DFT results

* Fe11Si5 (space group Pm-3m, #221): OFR2 E_f -0.31 eV atom⁻¹
* Mn2In2O7 (space group Fd-3m), double counting: following, bands: pbesol, kelvin: 600: PBEsol+DMFT at 600 K with no U on the anions, paramagnetic gap in the paramagnetic DMFT spectral function 1.16 eV, DMFT long-time local moment along one axis in the paramagnetic state, maximum over sites 2.88 μB, maximum DMFT instantaneous local moment √⟨m_z²⟩ 3.12 μB
* K2MgBr4 (space group Cmmm, #65): AFQMC on cohesion (against r²SCAN+rVV10) cohesive energy correction ΔE_coh from AFQMC -0.04 eV atom⁻¹
* TiPtAl (space group P6_3/mmc, #194), (10-12) face: r2SCAN surface energy σ 1.75 J m-2
* Zr2Co5AlB2 (space group P4/mbm, #127), double counting: fixed, bands: r2scan, kelvin: 600: r²SCAN+DMFT at 600 K with a fixed double counting, paramagnetic gap in the paramagnetic DMFT spectral function 0.0 eV, ratio of the DMFT effective mass to the band mass 1.30, electronic specific heat coefficient γ per formula unit from dynamical mean-field theory 15.8 mJ/(mol K²), DMFT persistent local moment 0.14 μB, instantaneous on-site magnetic moment m_inst (DMFT) 1.397 μB
* BaMg2P2 (space group P-3m1, #164), (10-11) face: r2SCAN surface energy σ 0.52 J m-2
* RbSrCl3 (space group Pm-3m): HSE06 calculated bandgap 5.95 eV
* Mn2Co3Al (space group P-3m1, #164), (11-20) face: r2SCAN surface energy σ 2.35 J m-2
* MgAl2SiN4 (space group I-42m, #121): r²SCAN+rVV10 elastic shear modulus 120 GPa, modulus of elasticity in tension 300 GPa
* VMnGa5 (space group Cmmm, #65), (1 2 0) face: r2SCAN surface energy σ 1.25 J m-2
* HgGeS (space group P2_1/m, #11): r²SCAN+rVV10 calculated bandgap 0.48 eV
* Sr2Fe2O5 (space group Fmmm): HSE06 largest site-resolved magnetic moment 3.92 μB, saturation magnetisation μ_0M_s 0.00 T, energy advantage of parallel spin alignment over the best alternative arrangement -170 meV per magnetic atom [measured: Sr2Fe2O5 (Pnma): ordered moment = 4.5 μB (for Fe, 77 K)]